Task: estimate the r2SCAN result for Sc2CsF7 [Cmmm].
Answer: Cs 5p orbital occupancy per atom 5.9, cesium 5p band centre (filled states only, valence band top at zero) -3.66 eV, Sc 3d orbital occupancy per atom 1.0, scandium 3d band centre (filled states only, valence band top at zero) -2.45 eV, F 2p orbital occupancy per atom 5.6 and fluorine 2p band centre (filled states only, valence band top at zero) -1.70 eV

Task: estimate the r²SCAN+U result for TiZrAm2O6 [I4/m].
Answer: magnetic polarization J 1.27 T and spin polarization P at the Fermi energy 100 %

Q: What does r2SCAN give for RhRuCoV [Pmmm]?
A: The elastic constant C44 is 189 GPa, the elastic constant C55 is 176 GPa and the elastic constant C66 is 181 GPa.

Q: What does r2SCAN give for Ga3V2Ta3 [P6_3/mcm]?
A: The Bader volume averaged over Ta sites is 17.1 Å^3, the Bader volume averaged over V sites is 11.2 Å^3 and the Bader volume averaged over Ga sites is 16.8 Å^3.

Q: What does r²SCAN+rVV10 give for C18H18N4NiO6 [P-1]?
A: The Bader volume averaged over N sites is 13.1 Å^3, the Bader volume averaged over H sites is 4.9 Å^3, the Bader volume averaged over Ni sites is 8.8 Å^3, the Bader volume averaged over C sites is 10.1 Å^3 and the Bader volume averaged over O sites is 15.5 Å^3.

Q: What does r²SCAN+rVV10 give for CuPdSr2Sb2 [P-6m2]?
A: The N(EF) is 0.24 per eV per atom.

Q: What does r²SCAN+rVV10 give for Tl5SbSe4 [C2/m]?
A: The energy separation between the two highest valence bands is 0.45 eV.

Q: What does r²SCAN+rVV10 give for Nb2HfTe2 [I4/mmm]?
A: The Bader partial charge averaged over Hf sites is 0.96 e, the Bader partial charge averaged over Nb sites is 0.31 e and the Bader partial charge averaged over Te sites is -0.79 e.

Q: What does r2SCAN give for Au3RhHf2 [P4mm]?
A: The formation energy per atom is -0.71 eV/atom.

Q: What does r²SCAN+U+rVV10 give for VCl4 [P-1]?
A: The elastic constant C24 is -0.6 GPa, the elastic constant C25 is -0.2 GPa, the elastic constant C26 is 0.8 GPa, the elastic constant C34 is -0.3 GPa, the elastic constant C35 is 0.9 GPa and the elastic constant C36 is -0.1 GPa.

Task: estimate the r²SCAN+rVV10 result for C7H3NO6U [P2_1/c].
Answer: conduction-band density-of-states effective mass 29 mₑ, effective conduction band density of states (300 K) 4e+21 per cm³, ΔE to next CB 0.00 eV, hole effective mass 5.2 mₑ, in-plane hole effective mass 4.4 mₑ and m*_DOS,h 4.7 mₑ

Task: estimate the r2SCAN result for Co2Ca4BaN4 [P4/ncc].
Answer: largest sphere-integrated spin magnetisation 1.57 Bohr magnetons and stabilization energy of the best altermagnetic state over the best competing magnetic state -0.9 meV per magnetic atom